First-principles data

DFT-r2SCAN gives a (100)-oriented cubic TiFeSb surface (F-43m, #216) (half a layer of Fe termination above TiSb) an isotropic part of the surface stress tensor (positive for tension) of 1.2 N/m.

DFT-r2SCAN predicts that the (10-11) surface of hexagonal LaF3 (lanthanum fluoride) (P6_3/mmc, #194) (F termination above 2 F) has an isotropic part of the surface stress tensor (positive for tension) of 1.1 N/m.

DFT-r2SCAN gives a (10-10)-oriented hexagonal Au2InGa2 surface (P6_3/mmc, #194) (half a layer of In termination above AuGa) an isotropic part of the surface stress tensor (positive for tension) of -0.4 N/m.

DFT-r2SCAN gives a (103)-oriented tetragonal PuPd2Si2 surface (I4/mmm, #139) (Pd termination above Si) an isotropic part of the surface stress tensor (positive for tension) of 0.8 N/m.

r2SCAN+rVV10 predicts that a (210)-oriented orthorhombic BaAg2Te2 surface (Pnma, #62) (Te termination above Te and Ba) has an isotropic part of the surface stress tensor (positive for tension) of 0.1 N/m.

DFT-r2SCAN predicts that a (110)-oriented cubic ZrCo4Zn surface (F-43m, #216) (half a layer of Co termination above ZrCo2Zn) has an isotropic part of the surface stress tensor (positive for tension) of 2.2 N/m.

r2SCAN+rVV10 predicts that the (010) surface of BaSrSnSe4 (Ama2) (ending in half a plane of Ba over Se) has an isotropic part of the surface stress tensor (positive for tension) of 0.0 N/m.

DFT-r2SCAN gives the (110) surface of Li2MgBr4 (Cmmm) (ending in half a plane of Li over 2 Br) an isotropic part of the surface stress tensor (positive for tension) of -0.2 N/m.

DFT-r2SCAN gives a (10-17)-oriented rhombohedral Zr3Al4C6 surface (R-3m, #166) (Al termination above C and C) an isotropic part of the surface stress tensor (positive for tension) of 1.1 N/m.

DFT-r2SCAN gives a (100)-oriented A15 V3Sb surface (Pm-3n, #223) (half a layer of V termination above V2Sb) an isotropic part of the surface stress tensor (positive for tension) of 2.5 N/m.

DFT-r2SCAN gives the (10-10) surface of C14 ZrAl2 (P63/mmc) (ending in Zr2Al over 2 Al) an isotropic part of the surface stress tensor (positive for tension) of 2.0 N/m.

DFT-r2SCAN predicts that a (10-13)-oriented hexagonal LaPt2In surface (P6_3/mmc, #194) (half a layer of In termination above LaPt2) has an isotropic part of the surface stress tensor (positive for tension) of 1.2 N/m.